Relaxed structures from a DFT study of these cases:
- a Ga vacancy with added H near the interface of amorphous SiO2 on β-Ga2O3(-201)
- a Ga vacancy near the interface of amorphous SiO2 on β-Ga2O3(-201)

They can include metastable forms and reference structures, such as a clean host or a free molecule. Learned potentials proposed many of the starting structures, and made any amorphous part.

A periodic cell (Ga59O156Si33, net moment 1 μB), relaxed in r2SCAN:
248
Lattice="10.5862 0 0 0.3246 10.5813 0 0 0 27.0751" pbc="T T T"
Ga 4.134 6.859 0.318
Ga 8.03 0.61 0.384
Ga 10.303 2.906 0.655
Ga 1.798 4.782 0.696
O 9.819 1.124 0.842
O 3.554 5.183 0.852
O 5.862 7.19 0.91
O 8.088 9.41 0.901
O 1.472 3.042 1.115
O 8.999 6.545 1.066
O 2.1 0.331 1.222
Ga 6.415 8.856 1.328
O 10.795 8.891 1.27
O 6.981 1.662 1.42
O 3.073 8.015 1.397
O 4.156 2.399 1.48
O 6.338 4.498 1.47
O 5.172 10.128 1.523
O 9.116 3.879 1.594
O 0.878 5.994 1.7
Ga 4.6 4.108 2.225
Ga 0.198 0.091 2.278
Ga 5.353 1.23 2.344
Ga 7.483 3.257 2.319
Ga 6.631 6.125 2.341
Ga 9.079 8.47 2.276
Ga 2.515 2.114 2.409
Ga 3.567 9.62 2.425
Ga 1.525 7.556 2.45
Ga 9.74 5.478 2.555
O 7.248 8.01 2.981
O 0.829 1.544 3.308
O 1.75 9.328 3.331
O 9.568 10.069 3.259
O 3.026 3.695 3.412
O 5.132 5.692 3.413
O 10.095 7.301 3.424
O 3.525 0.757 3.454
O 5.819 2.893 3.462
O 8 5.334 3.469
O 6.405 0.113 3.633
O 8.575 2.299 3.659
O 4.583 8.547 3.683
O 0.186 4.402 3.754
O 2.379 6.55 3.809
Ga 8.076 0.622 4.157
Ga 10.273 2.701 4.205
Ga 1.9 4.834 4.263
Ga 4.102 6.885 4.298
Ga 6.243 9.056 4.26
Ga 1.59 9.437 5.224
Ga 3.44 0.954 5.297
Ga 5.617 3.111 5.266
Ga 7.813 5.241 5.313
Ga 9.993 7.334 5.293
O 3.265 9.851 5.843
O 5.123 1.429 5.857
O 7.306 3.571 5.871
O 9.5 5.675 5.907
O 1.086 7.787 5.856
O 0.093 0.065 5.974
O 7.928 0.728 6.03
O 2.282 2.176 6.037
O 8.765 8.513 5.984
O 10.124 2.84 6.072
O 4.472 4.284 6.107
O 1.746 4.959 6.129
O 6.624 6.423 6.069
O 6.061 9.167 6.08
O 3.925 7.049 6.15
Ga 9.444 10.057 7.001
Ga 6.136 0.372 7.068
Ga 0.737 1.583 7.057
Ga 8.342 2.489 7.071
Ga 2.925 3.68 7.117
Ga 10.529 4.585 7.134
Ga 2.12 6.695 7.12
Ga 7.263 7.923 7.115
Ga 4.283 8.814 7.123
Ga 5.101 5.803 7.151
O 7.67 9.694 8.029
O 9.54 1.234 8.062
O 6.815 1.878 8.142
O 1.155 3.34 8.118
O 0.562 6.125 8.136
O 2.733 8.225 8.118
O 4.905 10.361 8.102
O 8.962 3.992 8.155
O 3.355 5.472 8.202
O 5.548 7.623 8.174
O 10.448 8.975 8.214
O 1.751 0.508 8.277
O 3.944 2.605 8.341
O 6.103 4.748 8.384
O 8.242 6.858 8.412
Ga 1.546 9.42 8.83
Ga 5.622 3.049 8.933
Ga 9.962 7.319 8.889
Ga 3.423 0.942 8.965
Ga 7.797 5.161 9.008
Ga 7.468 9.993 9.829
Ga 9.408 1.36 9.907
Ga 1.028 3.454 9.983
Ga 3.128 5.597 10.04
Ga 5.447 7.945 10.005
O 9.183 10.267 10.393
O 0.468 1.811 10.527
O 4.913 6.193 10.526
O 5.866 0.442 10.604
O 2.699 3.904 10.577
O 9.96 7.456 10.695
O 4.143 8.94 10.74
O 1.383 9.485 10.658
O 3.125 1.148 10.77
O 5.486 3.137 10.789
O 10.402 4.612 10.758
O 7.566 4.883 10.809
O 7.054 8.456 10.772
O 2.039 6.763 10.87
O 8.317 2.258 11.174
Ga 10.289 9.152 11.517
Ga 0.361 6.196 11.743
Ga 8.914 4.07 11.82
Ga 2.62 8.37 11.804
Ga 1.475 0.73 11.875
Ga 6.39 1.72 11.879
Ga 5.955 4.614 11.861
O 5.587 6.447 11.868
Ga 3.557 2.782 11.969
Ga 4.549 10.464 11.964
O 10.405 0.197 12.57
Ga 7.273 9.072 12.608
O 2.871 10.015 12.728
O 4.746 1.541 12.768
O 4.217 4.381 12.795
O 0.703 7.858 12.836
Ga 9.032 1.298 12.877
O 1.941 2.312 12.902
O 9.217 5.685 12.865
O 7.4 0.511 12.995
O 1.374 5.09 12.988
O 9.045 9.022 12.976
O 6.856 3.589 13.185
O 3.452 7.299 13.197
O 5.575 9.35 13.164
O 9.649 2.99 13.267
Ga 3.047 5.576 13.518
O 7.098 7.273 13.582
Ga 0.78 3.475 13.717
Ga 5.17 7.672 13.747
Si 8.368 6.353 14.086
Si 0.342 7.908 14.435
Si 6.879 3.802 14.825
O 9.44 7.334 14.841
O 0.76 9.372 14.94
O 7.749 5.167 15.038
O 1.325 6.836 15.13
O 0.65 4.107 15.433
O 7.525 2.466 15.47
O 5.407 3.99 15.508
O 4.93 7.18 15.46
O 9.191 0.414 15.582
O 3.032 5.198 15.589
Si 1.364 5.444 15.929
Si 0.399 10.441 16.081
O 1.089 1.119 16.304
Si 8.031 1.235 16.381
O 3.114 2.844 16.404
Si 4.066 4.141 16.382
Si 4.879 8.029 16.791
O 3.931 9.37 16.797
O 6.799 0.353 16.946
O 6.41 8.463 17.166
Si 2.055 2 17.291
O 0.887 5.784 17.413
O 0.393 9.553 17.426
O 8.856 1.733 17.673
O 4.371 4.618 17.906
O 4.226 7.184 18.027
Si 6.727 9.783 18.038
O 3.035 1.065 18.152
O 8.029 4.127 18.177
Si 3.786 10.111 18.249
O 1.24 2.905 18.367
O 9.095 6.407 18.715
Si 4.811 5.912 18.815
O 6.416 6.099 18.807
Si 10.716 6.228 18.77
O 5.319 10.092 18.841
Si 8.39 2.708 18.852
Si 0.946 9.191 18.901
Si 7.848 5.448 19.101
O 2.533 9.456 19.069
O 7.966 9.522 19.057
O 0.732 7.632 19.245
O 7.032 2.159 19.557
Si 0.556 3.424 19.753
O 0.474 5.039 19.797
O 9.646 2.811 19.858
O 10.539 10.069 19.851
O 4.258 5.882 20.334
Si 8.992 9.785 20.29
O 7.853 4.962 20.644
O 8.113 0.452 21.133
Si 6.929 1.532 21.059
O 1.328 3.03 21.094
O 5.49 0.833 21.292
O 9.082 8.538 21.324
O 3.3 10.256 21.709
Si 4.361 5.575 21.94
Si 7.268 4.338 22.024
Si 4.114 0.802 22.142
O 3.526 2.288 22.093
O 7.295 2.72 22.085
O 5.703 4.708 22.171
Si 2.318 3.316 22.331
O 3 4.78 22.34
O 0.874 8.767 22.542
Si 9.813 8.639 22.775
Si 2.152 9.759 22.811
O 4.495 6.863 22.919
O 8.242 4.904 23.174
O 1.179 0.571 23.284
O 9.275 9.992 23.508
O 9.31 7.328 23.586
O 4.493 0.544 23.693
O 1.499 3.071 23.733
O 3.053 9.18 24.018
Si 8.257 6.203 24.139
O 6.721 6.629 24.263
Si 0.935 1.699 24.393
Si 5.215 7.188 24.369
O 5.536 8.777 24.584
Si 4.396 9.891 24.629
O 9.94 1.599 24.741
Si 9.009 0.242 24.893
O 8.715 5.78 25.616
O 4.283 6.716 25.587
O 7.693 0.724 25.667
O 1.688 1.392 25.809
O 9.956 9.708 25.914
O 4.103 10.437 26.126
O 0.233 7.226 26.299
O 1.83 9.345 26.339
Si 2.281 0.143 26.67
O 0.15 4.64 26.717
Si 0.389 8.772 26.695
Si 9.795 6.035 26.767

A periodic cell (Ga59O156Si33, net moment 1 μB), relaxed in r2SCAN:
248
Lattice="10.5862 0 0 0.3246 10.5813 0 0 0 27.0751" pbc="T T T"
Ga 4.107 6.855 0.322
Ga 8 0.605 0.384
Ga 10.271 2.902 0.664
Ga 1.769 4.775 0.704
O 9.79 1.118 0.84
O 3.524 5.178 0.847
O 5.833 7.19 0.914
O 8.056 9.406 0.904
O 1.442 3.034 1.114
O 8.972 6.547 1.063
O 2.076 0.33 1.22
Ga 6.384 8.855 1.347
O 10.772 8.889 1.273
O 6.945 1.657 1.414
O 3.042 8.014 1.396
O 4.123 2.393 1.484
O 6.301 4.492 1.47
O 5.139 10.126 1.528
O 9.075 3.878 1.585
O 0.844 5.993 1.698
Ga 4.566 4.103 2.229
Ga 0.164 0.088 2.285
Ga 5.322 1.226 2.35
Ga 7.447 3.251 2.317
Ga 6.592 6.119 2.344
Ga 9.045 8.47 2.281
Ga 2.482 2.108 2.413
Ga 3.535 9.618 2.432
Ga 1.49 7.557 2.451
Ga 9.7 5.477 2.556
O 7.214 8.009 2.989
O 0.794 1.541 3.31
O 1.718 9.329 3.337
O 9.535 10.065 3.265
O 2.985 3.696 3.405
O 5.091 5.691 3.407
O 10.059 7.3 3.425
O 3.489 0.754 3.463
O 5.785 2.884 3.463
O 7.961 5.327 3.464
O 6.374 0.104 3.638
O 8.541 2.286 3.652
O 0.146 4.392 3.737
O 4.553 8.547 3.689
O 2.341 6.55 3.805
Ga 8.042 0.615 4.174
Ga 10.234 2.696 4.208
Ga 1.855 4.835 4.252
Ga 4.064 6.884 4.299
Ga 6.211 9.051 4.279
Ga 1.553 9.443 5.234
Ga 3.404 0.95 5.308
Ga 5.587 3.096 5.271
Ga 7.772 5.238 5.31
Ga 9.952 7.343 5.298
O 5.088 1.417 5.867
O 7.277 3.564 5.861
O 9.461 5.677 5.891
O 1.047 7.791 5.86
O 3.226 9.85 5.862
O 0.054 0.067 5.989
O 7.887 0.725 6.045
O 6.585 6.43 6.048
O 8.729 8.524 5.991
O 2.244 2.168 6.054
O 10.081 2.842 6.07
O 4.435 4.277 6.085
O 1.683 4.956 6.11
O 3.877 7.053 6.145
O 6.026 9.166 6.1
Ga 9.403 10.067 7.025
Ga 6.103 0.369 7.099
Ga 0.68 1.597 7.069
Ga 8.296 2.494 7.089
Ga 2.881 3.692 7.105
Ga 10.482 4.593 7.125
Ga 5.063 5.797 7.134
Ga 2.074 6.692 7.117
Ga 7.228 7.918 7.12
Ga 4.25 8.803 7.14
O 9.497 1.248 8.077
O 6.759 1.884 8.144
O 1.106 3.351 8.119
O 3.284 5.436 8.137
O 0.512 6.13 8.135
O 2.693 8.222 8.14
O 7.635 9.682 8.062
O 4.869 10.358 8.118
O 8.925 4.003 8.155
O 5.492 7.581 8.163
O 10.416 8.976 8.229
O 1.697 0.518 8.294
O 6.093 4.739 8.346
O 3.906 2.617 8.351
O 8.225 6.854 8.39
Ga 1.501 9.428 8.834
Ga 3.377 0.951 8.926
Ga 9.927 7.325 8.913
Ga 5.589 3.069 8.952
Ga 7.767 5.168 9.02
Ga 9.324 1.416 9.938
Ga 7.498 9.88 9.889
Ga 0.962 3.496 9.979
Ga 3.141 5.532 9.989
Ga 5.372 7.695 10.022
O 9.208 10.285 10.383
O 0.43 1.831 10.508
O 4.821 6.024 10.532
O 2.654 3.865 10.581
O 5.987 0.406 10.708
O 9.919 7.509 10.727
O 7.019 8.261 10.662
O 4.183 8.904 10.735
O 1.397 9.498 10.695
O 3.162 1.066 10.772
O 5.453 3.202 10.806
O 10.318 4.611 10.784
O 7.528 5.065 10.839
O 1.973 6.714 10.77
O 8.192 2.422 10.991
Ga 2.612 8.285 11.615
Ga 10.23 9.216 11.616
Ga 0.3 6.197 11.721
Ga 1.471 0.844 11.787
Ga 5.839 4.899 11.757
Ga 6.523 1.856 11.878
Ga 8.787 4.05 11.861
Ga 4.818 10.47 11.865
Ga 3.653 2.812 11.951
Ga 7.256 8.444 12.519
O 2.981 10.038 12.612
O 10.551 0.193 12.653
O 4.833 1.558 12.739
O 5.995 6.596 12.678
O 4.233 4.431 12.807
O 0.646 7.891 12.849
O 2.01 2.327 12.887
O 1.368 5.122 12.945
O 9.255 5.665 12.926
O 8.808 9.292 12.87
O 6.919 3.69 13.13
O 3.362 7.348 13.091
O 5.71 9.301 13.108
O 7.477 0.782 13.193
O 9.693 2.923 13.257
Ga 9.22 1.133 13.386
Ga 3.035 5.607 13.472
Ga 0.805 3.501 13.65
Ga 5.002 7.769 13.786
O 7.391 7.346 14.052
Si 8.584 6.261 14.279
Si 0.494 7.881 14.467
Si 6.951 3.799 14.775
O 9.69 7.219 15.012
O 0.88 9.366 14.976
O 7.941 5.042 15.148
O 1.565 6.842 15.082
O 7.53 2.418 15.421
O 0.717 4.135 15.384
O 9.318 0.516 15.466
O 5.499 4.013 15.493
O 4.8 7.25 15.47
O 3.109 5.15 15.589
Si 1.462 5.446 15.904
Si 0.508 10.469 16.078
O 1.199 1.132 16.294
Si 8.07 1.227 16.338
O 3.243 2.801 16.407
Si 4.159 4.126 16.368
Si 4.843 8.052 16.824
O 3.917 9.408 16.839
O 6.904 0.27 16.9
O 6.389 8.441 17.17
Si 2.143 2.026 17.299
O 0.913 5.832 17.353
O 0.382 9.64 17.441
O 8.901 1.728 17.62
O 4.433 4.615 17.897
Si 6.763 9.753 18.028
O 4.218 7.186 18.055
O 3.063 1.098 18.231
O 8.027 4.107 18.166
O 1.294 2.957 18.32
Si 3.809 10.141 18.297
Si 10.729 6.244 18.714
O 9.106 6.391 18.664
Si 8.425 2.688 18.818
Si 4.832 5.909 18.821
O 6.437 6.108 18.813
O 5.365 10.113 18.834
Si 0.948 9.223 18.909
Si 7.864 5.436 19.083
O 2.536 9.48 19.087
O 7.99 9.486 19.055
O 0.722 7.657 19.191
O 7.082 2.104 19.521
Si 0.596 3.448 19.714
O 0.501 5.061 19.743
O 9.695 2.805 19.803
O 10.54 10.076 19.873
O 4.268 5.868 20.334
Si 8.995 9.761 20.306
O 7.886 4.957 20.628
Si 6.937 1.52 21.041
O 8.096 0.416 21.147
O 1.36 3.057 21.057
O 5.483 0.854 21.274
O 9.099 8.511 21.328
O 3.31 10.251 21.708
Si 4.374 5.57 21.943
O 7.316 2.72 22.045
Si 7.288 4.338 22.007
Si 4.12 0.8 22.147
O 3.521 2.28 22.112
O 5.723 4.705 22.154
Si 2.319 3.318 22.328
O 3.015 4.775 22.348
O 0.883 8.758 22.543
Si 9.824 8.624 22.785
Si 2.159 9.755 22.813
O 4.504 6.858 22.919
O 8.252 4.899 23.165
O 1.183 0.568 23.274
O 9.279 9.977 23.507
O 9.32 7.314 23.593
O 4.515 0.527 23.69
O 1.472 3.07 23.71
O 3.06 9.176 24.017
Si 8.259 6.193 24.141
O 6.723 6.621 24.252
Si 0.925 1.694 24.384
Si 5.217 7.181 24.377
O 5.538 8.768 24.599
Si 4.4 9.886 24.637
O 9.932 1.584 24.73
Si 8.998 0.23 24.895
O 8.704 5.771 25.618
O 4.281 6.705 25.588
O 7.68 0.719 25.659
O 1.685 1.394 25.796
O 9.932 9.696 25.918
O 4.09 10.438 26.126
O 10.805 7.222 26.303
O 1.809 9.351 26.331
Si 2.266 0.144 26.669
O 10.715 4.635 26.72
Si 0.373 8.769 26.701
Si 9.78 6.032 26.775

A periodic cell (Ga59O156Si33, charge +1), relaxed in r2SCAN:
248
Lattice="10.5862 0 0 0.3246 10.5813 0 0 0 27.0751" pbc="T T T"
Ga 4.114 6.843 0.297
Ga 8.012 0.595 0.372
Ga 10.279 2.893 0.631
Ga 1.776 4.766 0.677
O 9.797 1.112 0.843
O 3.529 5.171 0.839
O 5.84 7.175 0.901
O 8.069 9.396 0.897
O 1.441 3.033 1.117
O 8.985 6.543 1.066
O 2.079 0.325 1.227
Ga 6.396 8.84 1.306
O 10.782 8.879 1.271
O 6.962 1.64 1.417
O 3.054 8 1.386
O 4.13 2.384 1.469
O 6.312 4.482 1.456
O 5.156 10.11 1.524
O 9.094 3.861 1.582
O 0.859 5.97 1.699
Ga 4.572 4.095 2.202
Ga 0.172 0.081 2.272
Ga 5.33 1.216 2.328
Ga 7.459 3.243 2.297
Ga 6.604 6.109 2.327
Ga 9.056 8.451 2.267
Ga 2.488 2.1 2.398
Ga 1.499 7.546 2.425
Ga 3.543 9.607 2.407
Ga 9.716 5.46 2.539
O 7.22 7.996 2.975
O 0.805 1.526 3.315
O 1.73 9.314 3.325
O 9.544 10.052 3.26
O 3.503 0.745 3.447
O 5.795 2.877 3.446
O 3.001 3.682 3.403
O 5.103 5.678 3.396
O 10.069 7.283 3.418
O 7.973 5.312 3.453
O 6.37 0.107 3.645
O 8.539 2.291 3.663
O 4.546 8.546 3.687
O 0.145 4.391 3.756
O 2.338 6.547 3.804
Ga 8.047 0.608 4.141
Ga 10.242 2.687 4.189
Ga 1.865 4.825 4.229
Ga 6.213 9.04 4.242
Ga 4.068 6.873 4.266
Ga 5.595 3.088 5.242
Ga 1.577 9.418 5.205
Ga 3.419 0.943 5.279
Ga 7.791 5.208 5.287
Ga 9.975 7.307 5.278
O 5.095 1.418 5.871
O 7.274 3.549 5.881
O 9.463 5.658 5.913
O 1.055 7.782 5.869
O 3.236 9.852 5.865
O 0.078 0.042 5.974
O 7.901 0.705 6.032
O 2.258 2.161 6.027
O 6.604 6.401 6.03
O 8.748 8.491 5.974
O 10.086 2.819 6.068
O 4.451 4.264 6.079
O 1.697 4.943 6.103
O 3.891 7.038 6.121
O 6.04 9.149 6.076
Ga 0.709 1.576 7.025
Ga 9.428 10.03 6.969
Ga 6.119 0.347 7.055
Ga 8.314 2.464 7.067
Ga 2.889 3.684 7.076
Ga 10.498 4.571 7.122
Ga 5.072 5.788 7.098
Ga 2.095 6.673 7.098
Ga 7.245 7.886 7.075
Ga 4.272 8.794 7.106
O 7.646 9.653 8.027
O 9.51 1.206 8.062
O 1.121 3.321 8.104
O 3.308 5.436 8.144
O 0.533 6.111 8.136
O 5.513 7.557 8.127
O 2.727 8.202 8.117
O 4.907 10.342 8.127
O 6.788 1.839 8.17
O 8.937 3.958 8.175
O 10.413 8.967 8.222
O 1.706 0.512 8.28
O 3.906 2.61 8.315
O 6.097 4.746 8.347
O 8.228 6.843 8.394
Ga 1.524 9.402 8.775
Ga 3.389 0.941 8.898
Ga 5.589 3.061 8.864
Ga 9.942 7.306 8.89
Ga 7.781 5.153 8.987
Ga 7.482 9.834 9.817
Ga 9.406 1.303 9.89
Ga 1.003 3.442 9.959
Ga 3.167 5.55 9.996
Ga 5.362 7.663 9.961
O 9.178 10.216 10.414
O 0.443 1.802 10.556
O 2.676 3.874 10.569
O 4.865 6.01 10.589
O 7.028 8.193 10.642
O 1.403 9.47 10.62
O 3.204 1.114 10.736
O 5.502 3.14 10.735
O 10.366 4.604 10.724
O 9.907 7.478 10.717
O 4.245 8.867 10.72
O 7.551 4.968 10.835
O 2.02 6.748 10.797
O 6.083 0.221 10.932
O 8.315 2.195 11.233
Ga 10.313 9.175 11.541
Ga 2.668 8.364 11.641
Ga 5.852 4.828 11.726
Ga 0.378 6.19 11.691
Ga 1.553 0.71 11.844
Ga 6.425 1.857 11.842
Ga 8.887 4.06 11.806
Ga 3.611 2.783 11.916
Ga 4.637 10.457 11.928
Ga 7.099 8.754 12.381
O 10.504 0.145 12.571
O 2.955 9.968 12.668
O 4.821 1.545 12.751
O 4.267 4.399 12.762
O 0.526 7.912 12.835
Ga 9.218 1.332 12.879
O 2.008 2.292 12.884
O 1.402 5.079 12.926
O 9.347 5.6 12.888
O 8.576 9.563 13.042
O 6.872 3.548 13.094
O 6.036 6.42 13.116
O 3.339 7.274 13.106
O 5.604 9.305 13.209
O 7.728 0.355 13.313
O 9.715 3.017 13.253
O 7.284 7.124 13.443
Ga 3.057 5.534 13.49
Ga 0.853 3.477 13.691
Ga 4.832 7.844 13.905
Si 8.542 6.19 14.135
Si 0.338 7.927 14.453
Si 6.87 3.731 14.743
O 9.408 7.361 14.835
O 7.795 5.072 15.015
O 0.783 9.369 14.976
O 1.314 6.815 15.071
O 7.523 2.396 15.384
O 0.678 4.12 15.403
O 5.421 3.97 15.454
O 3.057 5.207 15.546
O 9.252 0.408 15.647
O 4.844 7.271 15.563
Si 1.389 5.45 15.922
Si 0.454 10.444 16.137
O 1.156 1.116 16.332
Si 8.057 1.234 16.38
O 3.137 2.871 16.415
Si 4.102 4.156 16.361
Si 4.854 8.1 16.915
O 3.92 9.442 16.887
O 6.825 0.364 16.962
O 6.401 8.497 17.222
Si 2.087 2.032 17.323
O 0.901 5.827 17.391
O 0.468 9.547 17.466
O 8.857 1.811 17.649
O 4.423 4.676 17.86
O 4.211 7.231 18.124
Si 6.753 9.821 18.081
O 3.069 1.143 18.229
O 8.018 4.173 18.194
Si 3.807 10.188 18.345
O 1.239 2.946 18.357
O 9.124 6.436 18.721
Si 4.834 5.932 18.843
O 6.434 6.155 18.821
Si 10.745 6.256 18.777
Si 8.389 2.749 18.857
O 5.354 10.148 18.895
Si 0.987 9.211 18.961
Si 7.863 5.493 19.123
O 8.001 9.543 19.071
O 2.562 9.52 19.157
O 0.785 7.644 19.267
O 7.046 2.168 19.561
Si 0.568 3.447 19.76
O 0.506 5.062 19.789
O 9.653 2.845 19.855
O 10.558 10.091 19.878
O 4.274 5.834 20.348
Si 9.012 9.802 20.319
O 7.856 5.003 20.66
Si 6.944 1.553 21.073
O 1.348 3.045 21.09
O 8.121 0.466 21.151
O 5.501 0.871 21.315
O 9.104 8.543 21.333
O 3.323 10.277 21.735
Si 7.282 4.359 22.041
Si 4.369 5.571 21.966
O 3.529 2.303 22.137
O 7.328 2.744 22.085
Si 4.132 0.825 22.177
O 5.715 4.71 22.206
Si 2.317 3.33 22.351
O 3.001 4.793 22.367
O 0.896 8.775 22.546
Si 9.837 8.643 22.785
Si 2.168 9.774 22.827
O 4.503 6.881 22.913
O 8.266 4.918 23.183
O 1.181 0.58 23.296
O 9.293 9.999 23.506
O 9.334 7.336 23.599
O 4.521 0.551 23.721
O 1.475 3.086 23.738
O 3.065 9.194 24.035
Si 8.266 6.221 24.14
O 6.731 6.651 24.24
Si 0.926 1.709 24.4
Si 5.221 7.196 24.368
O 5.539 8.779 24.624
Si 4.406 9.901 24.652
O 9.934 1.6 24.76
Si 9.003 0.241 24.895
O 8.696 5.798 25.624
O 4.285 6.696 25.573
O 7.679 0.719 25.657
O 1.682 1.408 25.817
O 9.931 9.699 25.921
O 4.094 10.449 26.146
O 0.234 7.219 26.307
O 1.813 9.357 26.335
Si 2.267 0.151 26.67
O 10.715 4.631 26.707
Si 0.378 8.77 26.692
Si 9.785 6.035 26.766
